Computed values

Compound & Symmetry & System & Method & Result & experimental value \\
\hline
francium bismuth copper fluoride (Fr$_2$BiCu$_3$F$_{11}$) & Pm & - & r²SCAN+U & D$_{calc}$ 6.09 g/cc; decomposition energy (negative if stable) 19 meV per atom & - \\
Sr2RuO5 & Pnma & - & r²SCAN & D$_{calc}$ 5.57 g/cc; decomposition energy (negative if stable) 14 meV per atom; energy of cohesion 5.17 eV/atom & - \\
silver palladium niobium oxide (AgPdNbO$_4$) & Ama2 & no spin & r²SCAN & D$_{calc}$ 7.00 g/cc; energy of cohesion 5.16 eV/atom; DOS at the Fermi level 0.064 per eV per atom & - \\
Ac1 Cu1 O3 & Pm$\bar{3}$m & - & r²SCAN & D$_{calc}$ 9.38 g/cc; decomposition energy (negative if stable) -74 meV per atom; energy of cohesion 5.47 eV/atom; DOS at the Fermi level 0.07 per eV per atom & - \\
Co$_3$In intermetallic & P4/nmm & - & r²SCAN & D$_{calc}$ 8.19 g/cc; decomposition energy (negative if stable) 44 meV per atom; energy of cohesion 4.10 eV/atom; DOS at the Fermi level 0.65 per eV per atom & - \\
Ag$_3$Sn$_5$Bi$_2$ intermetallic & I$\bar{4}$3m & - & r²SCAN+rVV10 & D$_{calc}$ 8.58 g/cc; decomposition energy (negative if stable) 201 meV per atom; energy of cohesion 2.99 eV/atom; DOS at the Fermi level 0.40 per eV per atom & - \\
potassium silver nickel fluoride (KAgNiF$_6$) & F$\bar{4}$3m & - & r²SCAN+U & D$_{calc}$ 4.06 g/cc; decomposition energy (negative if stable) 57 meV per atom & - \\
Ti5B8C & R-3m & - & r²SCAN & D$_{calc}$ 4.58 g/cc; decomposition energy (negative if stable) 5 meV per atom; energy of cohesion 6.85 eV/atom; DOS at the Fermi level 0.12 per eV per atom & - \\
Al$_4$SiC$_2$ & P2$_1$/m & no spin & r²SCAN & D$_{calc}$ 2.88 g/cc; energy of cohesion 4.98 eV/atom; DOS at the Fermi level 0.145 per eV per atom & - \\
LiCuMn2O4 & C2/m & - & r²SCAN+U & D$_{calc}$ 4.89 g/cc; decomposition energy (negative if stable) 10 meV per atom & - \\
sodium iron oxide (NaFe$_5$O$_8$) & Cm & - & r²SCAN+U & D$_{calc}$ 4.61 g/cc; decomposition energy (negative if stable) 33 meV per atom & - \\
scandium indium titanium sulfide (Sc$_2$In$_3$Ti$_6$S$_{16}$) & R3m & - & r²SCAN & D$_{calc}$ 3.59 g/cc; decomposition energy (negative if stable) 44 meV per atom; energy of cohesion 4.83 eV/atom & - \\
BaMnPd$_6$ intermetallic & Fm$\bar{3}$m & - & r²SCAN & D$_{calc}$ 9.97 g/cc; decomposition energy (negative if stable) 215 meV per atom; energy of cohesion 3.96 eV/atom; DOS at the Fermi level 0.76 per eV per atom & - \\
niobium iron cobalt antimonide (Nb$_2$FeCo$_2$Sb$_3$) & R3m & - & r²SCAN & D$_{calc}$ 7.71 g/cc; decomposition energy (negative if stable) 212 meV per atom; energy of cohesion 4.43 eV/atom; DOS at the Fermi level 0.23 per eV per atom & - \\
strontium tungsten phosphide (Sr$_3$WP$_4$) & P2$_1$/c & - & r²SCAN+rVV10 & D$_{calc}$ 4.37 g/cc; decomposition energy (negative if stable) 47 meV per atom; energy of cohesion 4.56 eV/atom & - \\
magnesium metavanadate & C2/m & - & r²SCAN+rVV10 & D$_{calc}$ 3.78 g/cc; decomposition energy (negative if stable) -13 meV per atom; energy of cohesion 5.89 eV/atom & - \\
vanadium manganese carbide (V$_3$Mn$_2$C$_4$) & P$\bar{3}$m1 & - & r²SCAN & D$_{calc}$ 6.09 g/cc; decomposition energy (negative if stable) 50 meV per atom; energy of cohesion 6.04 eV/atom; DOS at the Fermi level 0.47 per eV per atom & - \\
tin molybdenum nitride (SnMoN) & P4/nmm & - & r²SCAN+rVV10 & D$_{calc}$ 7.42 g/cc; decomposition energy (negative if stable) 515 meV per atom; energy of cohesion 4.65 eV/atom; DOS at the Fermi level 0.47 per eV per atom & - \\
iron titanium oxide (Fe$_3$TiO$_6$) & Pna2$_1$ & - & r²SCAN+U & D$_{calc}$ 4.75 g/cc; decomposition energy (negative if stable) 27 meV per atom & - \\
bismuth manganite & C2/c & - & r²SCAN+U & D$_{calc}$ 8.41 g/cc; decomposition energy (negative if stable) 21 meV per atom & BiMnO3 (perovskite): density = 8.43 g/cm³ (from unit-cell volume) \\
ZnScNb2N5 & P3m1 & - & r²SCAN & D$_{calc}$ 5.71 g/cc; decomposition energy (negative if stable) 178 meV per atom; energy of cohesion 5.72 eV/atom; DOS at the Fermi level 0.06 per eV per atom & - \\
titanium germanide (Ti$_7$Ge) & P$\bar{6}$m2 & - & r²SCAN & D$_{calc}$ 5.08 g/cc; decomposition energy (negative if stable) 99 meV per atom; energy of cohesion 4.74 eV/atom; DOS at the Fermi level 1.07 per eV per atom & - \\
scandium silicide (Sc$_5$Si$_6$) & Cmmm & - & r²SCAN & D$_{calc}$ 3.34 g/cc; decomposition energy (negative if stable) 29 meV per atom; energy of cohesion 5.13 eV/atom; DOS at the Fermi level 0.37 per eV per atom & - \\
Fe1 Mo1 O3 & R3c & - & r²SCAN+U & D$_{calc}$ 5.96 g/cc & - \\